Computed values

* amorphous InGaZnO4, Zn atom (neighbours O at 1.98, 1.98, 2.02 and 2.05 Å; nearest metal Ga at 2.98 Å; 2.67 Å from the defect) at an O vacancy (charge +2; the missing O was bonded to 1 In, 1 Ga and 1 Zn; nearest metals Ga at 2.3 Å, In at 2.5 Å, Zn at 2.7 Å, Ga at 2.7 Å and Ga at 3.2 Å): r²SCAN (remark: not checked against measurements; a learned potential made the glass; without the cell's charged background, about 0.2 eV higher per unit of positive charge; with the core hole its sign may differ) initial-state Zn 1s binding-energy shift (relative to its element's mean in the defect-free film) 0.79 eV, initial-state Zn 1s binding-energy shift (relative to the same atom without the defect) 0.76 eV